Calculated properties

Within r²SCAN, Mg₇Ga (P6̄m2, No. 187) is found to have a magnetic moment per atom of 0.0 Bohr magnetons per atom.